Simulation summary

With BEEF-vdW + harmonic transition-state theory on rescaled rev-vdW-DF2 geometries and vibrations, we obtain for B in-diffusion at Si-terminated NiSi2(111) (2.0 boron atoms nm⁻², surface to subsurface (depth ≤ 2.58 Å), most stable site in each region) (remark: not checked against measurements; a lower route may have been missed; rough, as the saddle is mainly a motion of other atoms; the saddle leads to a state with a displaced host atom) a log10 of the rate constant in s⁻¹ (200 °C) of 5.2, a log10 of the rate constant in s⁻¹ (300 °C) of 6.6 and a log10 of the rate constant in s⁻¹ (400 °C) of 7.5.
Calculations on inward O transport at the ε-TaN(10-11) surface terminated by N (most weakly bound atom of a 9.5 atoms/nm² O adlayer (8 per cell), the rest remaining adsorbed, from its most stable subsurface site within 2.15 Å of the surface to its most stable site at a depth of 2.15–4.3 Å) with rev-vdW-DF2 + harmonic transition-state theory (remark: not checked against measurements; the layer reconstructs the surface, and other reconstructions may be lower; a whole plane shifted sideways, so it may depend on the slab's size; the saddle leads to a state with a displaced host atom) yield a log10 of the rate constant in s⁻¹ (200 °C) of -13.9, a log10 of the rate constant in s⁻¹ (300 °C) of -9.2 and a log10 of the rate constant in s⁻¹ (400 °C) of -5.9.
With rev-vdW-DF2 + harmonic transition-state theory, we obtain for fluorine ingress at the (111) face of iridium (1.7 F per nm², inward diffusion, most stable site on the surface to most stable site at 2.15–4.3 Å depth) (remark: not checked against measurements; the saddle leads to a state with a displaced host atom) a log10 of the rate constant in s⁻¹ (200 °C) of -61.6, a log10 of the rate constant in s⁻¹ (300 °C) of -48.8 and a log10 of the rate constant in s⁻¹ (400 °C) of -39.8.
With r2SCAN+rVV10 + harmonic transition-state theory on rescaled rev-vdW-DF2 geometries and vibrations, we obtain for oxygen out-diffusion at the Si-terminated C49-TiSi2(021) surface (axes a < c < b, 1.2 O atoms/nm², from its most stable site up to 2.37 Å deep to that on the surface) (remark: not checked against measurements; the real surface would probably be partly covered by its own adatoms; metastable, as a structure with a displaced host atom lies lower; the saddle leads to a state with a displaced host atom) a log10 of the rate constant in s⁻¹ (200 °C) of 8.8, a log10 of the rate constant in s⁻¹ (300 °C) of 9.5 and a log10 of the rate constant in s⁻¹ (400 °C) of 10.0.
Calculations on N in-diffusion at Al-terminated NiAl(100) (1.5 N atoms/nm², from the lowest-energy site within 2.15 Å below the surface to the lowest-energy site at a depth of 2.15–4.3 Å) with rev-vdW-DF2 + harmonic transition-state theory (remark: not checked against measurements; run without spin, though it may be magnetic) yield a log10 of the rate constant in s⁻¹ (200 °C) of 2.1, a log10 of the rate constant in s⁻¹ (300 °C) of 4.0 and a log10 of the rate constant in s⁻¹ (400 °C) of 5.4.
With RPBE + harmonic transition-state theory on rescaled rev-vdW-DF2 geometries and vibrations, we obtain for fluorine ingress at the (110) face of copper (1.8 F per nm², inward diffusion, most stable site on the surface to most stable site at 2.15–4.3 Å depth) (remark: not checked against measurements; has an imaginary mode, so a lower structure may lie near; a whole plane shifted sideways, so it may depend on the slab's size; the saddle leads to a state with a displaced host atom) a log10 of the rate constant in s⁻¹ (200 °C) of -21.4, a log10 of the rate constant in s⁻¹ (300 °C) of -15.5 and a log10 of the rate constant in s⁻¹ (400 °C) of -11.4.
Calculations on outward diffusion of H at the ferromagnetic Co(0001) surface (the most weakly bound atom of an adsorbed layer of 14.7 H atoms/nm² (7 per cell), with the others left on the surface, from its most stable site 2.15 to 4.3 Å deep to that up to 2.15 Å deep, no tunneling) with r2SCAN+rVV10 + harmonic transition-state theory on rescaled rev-vdW-DF2 geometries and vibrations (remark: not checked against measurements) yield a log10 of the rate constant in s⁻¹ (200 °C) of 4.9, a log10 of the rate constant in s⁻¹ (300 °C) of 6.3 and a log10 of the rate constant in s⁻¹ (400 °C) of 7.3.
With rev-vdW-DF2 + harmonic transition-state theory, we obtain for inward diffusive transport of O at the mixed Al–Rh termination of RhAl(110) (1.3 oxygen atoms nm⁻², surface to subsurface (depth ≤ 2.15 Å), most stable site in each region) (remark: not checked against measurements) a log10 of the rate constant in s⁻¹ (200 °C) of -22.7, a log10 of the rate constant in s⁻¹ (300 °C) of -16.6 and a log10 of the rate constant in s⁻¹ (400 °C) of -12.2.
Calculations on hydrogen outdiffusion at the rhodium (100) surface (adsorbed hydrogen at 15.5 atoms/nm² (9 per cell), the least strongly bound atom going from its preferred site ≤2.15 Å deep to its preferred surface site, co-adsorbates left on the surface, classical hopping without tunneling) with r2SCAN+rVV10 + harmonic transition-state theory on rescaled rev-vdW-DF2 geometries and vibrations (remark: not checked against measurements) yield a log10 of the rate constant in s⁻¹ (200 °C) of 9.7, a log10 of the rate constant in s⁻¹ (300 °C) of 10.2 and a log10 of the rate constant in s⁻¹ (400 °C) of 10.6.
Calculations on bulkward diffusion of B at tetragonal-phase MoSi2(110) (Mo/Si termination) (1.9 boron atoms nm⁻², surface to subsurface (depth ≤ 2.15 Å), most stable site in each region) with BEEF-vdW + harmonic transition-state theory on rescaled rev-vdW-DF2 geometries and vibrations (remark: not checked against measurements; the highest saddle may be that of a move along the surface; the saddle leads to a state with a displaced host atom) yield a log10 of the rate constant in s⁻¹ (200 °C) of 10.3, a log10 of the rate constant in s⁻¹ (300 °C) of 10.8 and a log10 of the rate constant in s⁻¹ (400 °C) of 11.1.
With RPBE + harmonic transition-state theory on rescaled rev-vdW-DF2 geometries and vibrations, we obtain for inward diffusion of F at the Nb(110) surface (1.6 F atoms/nm², from its most stable site up to 2.15 Å deep to that 2.15 to 4.3 Å deep) (remark: not checked against measurements; a lower minimum on the outer side makes the barrier from there higher; almost no barrier, so only a formal rate) a log10 of the rate constant in s⁻¹ (200 °C) of 12.7, a log10 of the rate constant in s⁻¹ (300 °C) of 12.7 and a log10 of the rate constant in s⁻¹ (400 °C) of 12.7.
Calculations on oxygen outdiffusion at the ruthenium (0001) surface (θ_O = 15.7 nm⁻² (9 atoms/cell), least-bound atom, IS: lowest minimum at depth 2.15–4.3 Å, FS: lowest subsurface minimum at depth ≤ 2.15 Å, rest of the adlayer still adsorbed) with RPBE + harmonic transition-state theory on rescaled rev-vdW-DF2 geometries and vibrations (remark: not checked against measurements) yield a log10 of the rate constant in s⁻¹ (200 °C) of 1.0, a log10 of the rate constant in s⁻¹ (300 °C) of 3.1 and a log10 of the rate constant in s⁻¹ (400 °C) of 4.6.
Calculations on the reaction La-O + CH3OH → La-OCH3 + H-O of one molecule with one La-O bond in amorphous-phase La2Si2O7 (at one 2.36 Å bond chosen for a low-lying TS, where the attacked La has 6 O neighbors and the leaving O has 1 Si and 2 La, at 101° and 165° to the bond) with transition-state theory on r2SCAN+rVV10 (remark: not checked against measurements; a learned potential made the glass; other bonds change too; the search is unsure in glasses with a metal; no tunnelling or back reaction) yield a log10 of the rate constant in s⁻¹ (once the molecule is beside the bond, 400 °C) of 9.6, a log10 of the rate per bond in s⁻¹ (in equilibrium with the gas at 1 bar, 400 °C) of 7.2, a log10 of the rate constant in s⁻¹ (once the molecule is beside the bond, 900 °C) of 10.8 and a log10 of the rate per bond in s⁻¹ (in equilibrium with the gas at 1 bar, 900 °C) of 5.5.
With transition-state theory on r2SCAN+rVV10, we obtain for the reaction Si-Si + HBr → Si-Br + H-Si of one molecule with one Si-Si bond in a-SiOₓ (x = 1.75, Si40O70 model) (attack on Si bonded to 3 O and 1 Si at one representative 2.32 Å bond, displacing Si bonded to 2 O and 2 Si at 106°, 106° and 117° to the breaking bond) (remark: not checked against measurements; the glass is a bond-switching model; other bonds change too; may be several orders of magnitude too high; no tunnelling or back reaction) a log10 of the rate constant in s⁻¹ (once the molecule is beside the bond, 25 °C) of -4.6 and a log10 of the rate per bond in s⁻¹ (in equilibrium with the gas at 1 bar, 25 °C) of -42.8.
With transition-state theory on r2SCAN+rVV10, we obtain for the reaction Al-O + H2 → Al-H + H-O of one molecule with one Al-O bond in amorphous-phase Al2SiO5 (one bond chosen for a low-lying TS, d(Al–O) = 1.92 Å, ∠Al–O–Al = 124° and 127° from this bond, 5 O on the attacked Al, 3 Al on the leaving O) (remark: not checked against measurements; a learned potential made the glass; the search is unsure in glasses with a metal; no tunnelling or back reaction) a log10 of the rate constant in s⁻¹ (once the molecule is beside the bond, 400 °C) of 5.2, a log10 of the rate per bond in s⁻¹ (in equilibrium with the gas at 1 bar, 400 °C) of 0.9, a log10 of the rate constant in s⁻¹ (once the molecule is beside the bond, 900 °C) of 7.8 and a log10 of the rate per bond in s⁻¹ (in equilibrium with the gas at 1 bar, 900 °C) of 3.2.
With RPBE + harmonic transition-state theory on rescaled rev-vdW-DF2 geometries and vibrations, we obtain for inward diffusive transport of O at the mixed Al–Ru termination of RuAl(110) (most weakly bound O adatom at a coverage of 5.3 atoms/nm² (4 per cell), the rest remaining adsorbed, from its most stable surface site to its most stable subsurface site within 2.15 Å of the surface) (remark: not checked against measurements) a log10 of the rate constant in s⁻¹ (200 °C) of -5.3, a log10 of the rate constant in s⁻¹ (300 °C) of -2.0 and a log10 of the rate constant in s⁻¹ (400 °C) of 0.3.
With transition-state theory on r2SCAN+rVV10, we obtain for the reaction Nb-O + CH3OH → Nb-OCH3 + H-O of one molecule with one Nb-O bond in amorphous-phase Nb2O5 (one representative site, d(Nb–O) = 1.83 Å, ∠Nb–O–Nb = 136°, attacked Nb bound to 5 O, leaving O to 2 Nb) (remark: not checked against measurements; a learned potential made the glass; other bonds change too; the search is unsure in glasses with a metal; includes the molecule's move from another atom, where it may react more easily; the attacked bond doesn't fully break; the search may have missed a lower form; no tunnelling or back reaction) a log10 of the rate constant in s⁻¹ (once the molecule is beside the bond, 400 °C) of 6.9 and a log10 of the rate constant in s⁻¹ (once the molecule is beside the bond, 900 °C) of 9.6.
Calculations on the reaction W-O + HF → W-F + H-O of one molecule with one W-O bond in amorphous WO3 (at one 1.71 Å bond picked for a low transition state, with the attacked W bonded to 5 O, and the leaving O to 1 W) with transition-state theory on r2SCAN+rVV10 (remark: not checked against measurements; a learned potential made the glass; its cells are open ones, with large voids; the search is unsure in glasses with a metal; rough, as the saddle's unstable mode wasn't resolved; the attacked bond doesn't fully break; a higher saddle may lie on the way; no tunnelling or back reaction) yield a log10 of the rate constant in s⁻¹ (once the molecule is beside the bond, 400 °C) of 11.2, a log10 of the rate per bond in s⁻¹ (in equilibrium with the gas at 1 bar, 400 °C) of 8.7, a log10 of the rate constant in s⁻¹ (once the molecule is beside the bond, 900 °C) of 11.2 and a log10 of the rate per bond in s⁻¹ (in equilibrium with the gas at 1 bar, 900 °C) of 7.2.
Calculations on the reaction Ti-O + CH3OH → Ti-OCH3 + H-O of one molecule with one Ti-O bond in amorphous TiO2 (at one 1.93 Å bond picked for a low product, with the attacked Ti bonded to 5 O, and the leaving O to 2 Ti at an angle of 155° to the bond) with transition-state theory on r2SCAN+rVV10 (remark: not checked against measurements; a learned potential made the glass; other bonds change too; the search is unsure in glasses with a metal; the attacked bond doesn't fully break; no tunnelling or back reaction) yield a log10 of the rate constant in s⁻¹ (once the molecule is beside the bond, 400 °C) of 3.6 and a log10 of the rate constant in s⁻¹ (once the molecule is beside the bond, 900 °C) of 7.6.
With rev-vdW-DF2 + harmonic transition-state theory, we obtain for F migration (outward) at PtSi(011) (Si termination) (lattice parameters b < a < c, adsorbed F at 5.1 atoms/nm² (4 per cell), the weakest-bound one taken from its lowest-energy site up to 2.37 Å deep to its lowest-energy surface site, others left on the surface) (remark: not checked against measurements; the saddle leads to a state with a displaced host atom) a log10 of the rate constant in s⁻¹ (200 °C) of -3.7, a log10 of the rate constant in s⁻¹ (300 °C) of -0.9 and a log10 of the rate constant in s⁻¹ (400 °C) of 1.2.
With rev-vdW-DF2 + harmonic transition-state theory, we obtain for outward diffusion of N at the Al-terminated γ-TiAl(110) surface (indices of the four-atom cell, the most weakly bound atom of an adsorbed layer of 4.4 N atoms/nm² (3 per cell), with the others left on the surface, from its most stable site up to 2.15 Å deep to that on the surface) (remark: not checked against measurements; the shallow and deep sites lie at nearly one depth) a log10 of the rate constant in s⁻¹ (200 °C) of -5.7, a log10 of the rate constant in s⁻¹ (300 °C) of -2.4 and a log10 of the rate constant in s⁻¹ (400 °C) of -0.1.
With r2SCAN+rVV10 + harmonic transition-state theory on rescaled rev-vdW-DF2 geometries and vibrations, we obtain for inward diffusion of B at the TiN(100) surface (1.4 B atoms/nm², from its most stable site on the surface to that up to 2.15 Å deep) (remark: not checked against measurements; magnetic, but relaxed without spin; the highest saddle may be that of a move along the surface; the saddle leads to a state with a displaced host atom) a log10 of the rate constant in s⁻¹ (200 °C) of -18.4, a log10 of the rate constant in s⁻¹ (300 °C) of -13.1 and a log10 of the rate constant in s⁻¹ (400 °C) of -9.3.
Calculations on the reaction Ge-O + NH3 → Ge-NH2 + H-O of one molecule with one Ge-O bond in amorphous-phase GeO2 (at one Ge–O–Ge linkage of 142°, 1.76 Å breaking bond selected for a low-energy final state, target Ge bonded to 4 O, leaving O to 2 Ge) with transition-state theory on r2SCAN+rVV10 (remark: not checked against measurements; a learned potential made the glass; may be several orders of magnitude too high; no tunnelling or back reaction) yield a log10 of the rate constant in s⁻¹ (once the molecule is beside the bond, 25 °C) of 3.7 and a log10 of the rate per bond in s⁻¹ (in equilibrium with the gas at 1 bar, 25 °C) of 3.7.
With rev-vdW-DF2 + harmonic transition-state theory, we obtain for outward diffusion of B at the Co/Si-terminated CoSi2(110) surface (1.2 B atoms/nm², from its most stable site up to 2.15 Å deep to that on the surface) (remark: not checked against measurements; a host atom moved far off its site) a log10 of the rate constant in s⁻¹ (200 °C) of 8.8, a log10 of the rate constant in s⁻¹ (300 °C) of 9.5 and a log10 of the rate constant in s⁻¹ (400 °C) of 10.0.
With rev-vdW-DF2 + harmonic transition-state theory, we obtain for inward H diffusion at the FM Ni(111) surface (most weakly bound H of a 10.5 atoms/nm² adlayer (5 per cell), others left on the surface, from its most stable surface site to the most stable site up to 2.15 Å deep, no tunneling) (remark: not checked against measurements) a log10 of the rate constant in s⁻¹ (200 °C) of 4.0, a log10 of the rate constant in s⁻¹ (300 °C) of 5.6 and a log10 of the rate constant in s⁻¹ (400 °C) of 6.7.
Calculations on the reaction P=O + HCl → P(Cl)-OH of one molecule with one P=O bond in BPSG with an atomic ratio B:P:Si = 3:2:14 (modeled as Si28B6P4O75) (at one typical double bond, 1.45 Å long, between O bonded to 1 P in all and the attacked P, whose O ligands lie at 1.45, 1.56, 1.56 and 1.58 Å) with transition-state theory on r2SCAN+rVV10 (remark: not checked against measurements; the glass is a bond-switching model; may be several orders of magnitude too high; rough, as the saddle's unstable mode wasn't resolved; no tunnelling or back reaction) yield a log10 of the rate constant in s⁻¹ (once the molecule is beside the bond, 25 °C) of -10.0.
Calculations on the reaction Sn-O + H2O → Sn-OH + H-O of one molecule with one Sn-O bond in amorphous-phase ZnSnO3 (one 2.29 Å Sn–O bond selected for low product energy, attacked Sn with 6 O neighbours, leaving O with 2 Zn and 2 Sn neighbours at 97°, 102° and 133° to the bond) with transition-state theory on r2SCAN+rVV10 (remark: not checked against measurements; a learned potential made the glass; other bonds change too; the search is unsure in glasses with a metal; the attacked bond doesn't fully break; no tunnelling or back reaction) yield a log10 of the rate constant in s⁻¹ (once the molecule is beside the bond, 400 °C) of 2.2, a log10 of the rate per bond in s⁻¹ (in equilibrium with the gas at 1 bar, 400 °C) of -2.7, a log10 of the rate constant in s⁻¹ (once the molecule is beside the bond, 900 °C) of 7.0 and a log10 of the rate per bond in s⁻¹ (in equilibrium with the gas at 1 bar, 900 °C) of 0.6.
Calculations on inward diffusive transport of F at the mixed Ni–Si termination of NiSi(010) (b < a < c convention, F at 1.7 atoms/nm², from its ground-state adsorption site into its ground-state site within 2.15 Å) with r2SCAN+rVV10 + harmonic transition-state theory on rescaled rev-vdW-DF2 geometries and vibrations (remark: not checked against measurements; rough, as the saddle is mainly a motion of other atoms; the saddle leads to a state with a displaced host atom) yield a log10 of the rate constant in s⁻¹ (200 °C) of -31.0, a log10 of the rate constant in s⁻¹ (300 °C) of -23.4 and a log10 of the rate constant in s⁻¹ (400 °C) of -18.1.
Calculations on the reaction Si-O + CH3OH → Si-OCH3 + H-O of one molecule with one Si-O bond in amorphous-phase HfSiO4 (at one 1.62 Å bond of the attacked SiO4 unit, selected for low transition-state energy, the leaving O bound to 1 Si and 2 Hf at 93° and 171° from the bond) with transition-state theory on r2SCAN+rVV10 (remark: not checked against measurements; a learned potential made the glass; other bonds change too; may be several orders of magnitude too high; the search is unsure in glasses with a metal; the highest of 2 saddles; includes the molecule's move from another atom, where it may react more easily; the attacked bond doesn't fully break; a higher saddle may lie on the way; no tunnelling or back reaction) yield a log10 of the rate constant in s⁻¹ (once the molecule is beside the bond, 25 °C) of -7.9.
With transition-state theory on r2SCAN+rVV10, we obtain for the reaction Si-O + NH3 → Si-NH2 + H-O of one molecule with one Si-O bond in a-SiOₓ (x = 1.5, Si44O66 model) (one representative site, d(Si–O) = 1.61 Å, ∠Si–O–Si = 165°, attacked Si bound to 4 O, leaving O to 2 Si) (remark: not checked against measurements; the glass is a bond-switching model; other bonds change too; may be several orders of magnitude too high; includes the molecule's move from another atom, where it may react more easily; no tunnelling or back reaction) a log10 of the rate constant in s⁻¹ (once the molecule is beside the bond, 25 °C) of -30.1.
Calculations on nitrogen ingress at the (0001) face of titanium (1.9 nitrogen atoms nm⁻², surface to subsurface (depth ≤ 2.15 Å), most stable site in each region) with r2SCAN+rVV10 + harmonic transition-state theory on rescaled rev-vdW-DF2 geometries and vibrations (remark: the same calculation in rev-vdW-DF2 missed its lab check; magnetic, but relaxed without spin) yield a log10 of the rate constant in s⁻¹ (200 °C) of 6.0, a log10 of the rate constant in s⁻¹ (300 °C) of 7.2 and a log10 of the rate constant in s⁻¹ (400 °C) of 8.1.
Calculations on the reaction Si-C + H2 → Si-H + H-C of one molecule with one Si-C bond in hydrogenated a-SiCN containing 21 atom % H (Si46N32C26H28 supercell) (single site selected for a low product, r(Si–C) = 1.9 Å, 2 N + 2 C on the attacked Si, 3 Si on the leaving C, angles to the bond 110°/117°) with transition-state theory on r2SCAN+rVV10 (remark: not checked against measurements; the glass is a bond-switching model; other bonds change too; this glass's gap and easiest reactions may be those of defects; may be several orders of magnitude too high; no tunnelling or back reaction) yield a log10 of the rate constant in s⁻¹ (once the molecule is beside the bond, 25 °C) of -14.5 and a log10 of the rate per bond in s⁻¹ (in equilibrium with the gas at 1 bar, 25 °C) of -36.0.